{"compound": "Au₂InGa₂ (0001)", "space_group": "P6₃/mmc, hexagonal", "system": "film 6.6 angstroms in thickness", "method": "PBE", "surface energy per unit area [J/m^2]": 0.59}
{"compound": "Na2LiCo3O6", "space_group": "C2/m", "system": "(100) surface, 18.9 Å film", "method": "PBE+U", "remark": "doubtful: it includes the strain energy of another functional's geometry", "surface energy per unit area [J/m^2]": 0.83}
{"compound": "γ''-FeN (110)", "system": "film 6.0 angstroms in thickness", "method": "WC", "surface energy per unit area [J/m^2]": 1.75}
{"compound": "chalcopyrite CuGaSe₂ (110)", "system": "film 5.9 angstroms in thickness", "method": "LDA", "remark": "doubtful: it includes the strain energy of another functional's geometry", "surface energy per unit area [J/m^2]": 0.55}
{"compound": "trigonal Te", "space_group": "P3121", "system": "(0001) surface, 7.9 Å film", "method": "SCAN", "remark": "doubtful: it includes the strain energy of another functional's geometry", "surface energy per unit area [J/m^2]": 0.60}
{"compound": "LiPd2Cu", "space_group": "Fm-3m", "system": "(110) surface, 4.2 Å film", "method": "PBEsol", "remark": "doubtful: it includes the strain energy of another functional's geometry", "surface energy per unit area [J/m^2]": 1.38}
{"compound": "alpha-MoSi2", "space_group": "I4/mmm", "system": "(110) surface, 6.8 Å film", "method": "PBE", "remark": "doubtful: it includes the strain energy of another functional's geometry", "surface energy per unit area [J/m^2]": 2.14}
{"compound": "TiB", "space_group": "Pnma", "system": "(010) surface, 6.1 Å film", "method": "PBEsol", "surface energy per unit area [J/m^2]": 3.49}
{"compound": "RuNi (101̄0)", "space_group": "R3̄m, rhombohedral", "system": "film 5.2 angstroms in thickness", "method": "PBEsol", "surface energy per unit area [J/m^2]": 2.93}
{"compound": "CdHfAs₂O₈ (100)", "space_group": "I4̄m2, tetragonal", "system": "film 3.4 angstroms in thickness", "method": "MACE-MPA-0 (machine-learned potential)", "surface energy per unit area [J/m^2]": 0.51}
{"compound": "LiAuSn₂ (101̄0)", "space_group": "P3̄m1, trigonal", "system": "film 11.3 angstroms in thickness", "method": "rev-vdW-DF2", "remark": "doubtful: it includes the strain energy of another functional's geometry", "surface energy per unit area [J/m^2]": 0.76}
{"compound": "Ti₃AgS₃ (0001)", "space_group": "P6₃/mmc, hexagonal", "system": "film 4.5 angstroms in thickness", "method": "SevenNet-0 (machine-learned potential)", "surface energy per unit area [J/m^2]": 0.51}
{"compound": "tetragonal WO3", "space_group": "P4/ncc", "system": "(100) surface, 5.2 Å film", "method": "PBEsol", "surface energy per unit area [J/m^2]": 0.87}
{"compound": "CdZnS2", "space_group": "P3m1", "system": "(11-20) surface, 7.9 Å film", "method": "PBE", "remark": "doubtful: it includes the strain energy of another functional's geometry", "surface energy per unit area [J/m^2]": 0.28}
{"compound": "W₂MoSi₆ (001)", "space_group": "C222, orthorhombic", "system": "film 13.3 angstroms in thickness", "method": "SevenNet-l3i5 (machine-learned potential)", "surface energy per unit area [J/m^2]": 1.36}
{"compound": "HfWTe₈ (100)", "space_group": "P422, tetragonal", "system": "film 6.5 angstroms in thickness", "method": "PW91", "remark": "doubtful: it includes the strain energy of another functional's geometry", "surface energy per unit area [J/m^2]": 0.10}